CAN-SiO2 (360 K, 3 bar) by PBE-D3(BJ) => framework energy relative to the quartz phase 10.4 kJ/mol per T
TbThAl4 (P6/mmm) by r2SCAN => E_hull (compound itself excluded from the hull) 35 meV/atom, DOS(E_F) 0.31 per eV per atom
Ca2MgO2Br2 (No. 11) by r²SCAN+rVV10 => density 3.12 g/cm3, E_hull (compound itself excluded from the hull) 240 meV/atom, cohesion energy 4.68 eV atom⁻¹
CaPd6Bi (No. 123) by r2SCAN => density 10.74 g/cm3, E_hull (compound itself excluded from the hull) 31 meV/atom, cohesion energy 4.01 eV atom⁻¹, DOS(E_F) 0.46 per eV per atom
In4As3Sb at −1% strain by golden rule with model ε(q) on k·p from HSE with spin-orbit coupling, exact exchange interpolated by composition => log₁₀ of the direct e-e-h Auger–Meitner coefficient C_n -25.31 cm⁶/s
Li3AgCl4 (No. 65) by r2SCAN => calculated direct band gap 3.86 eV
W2ReSi6 (Immm) by PBEsol => enthalpy of formation -0.41 eV atom⁻¹
DyMgCoNi3 (No. 160) by r2SCAN => volume 14.1 Å³ per atom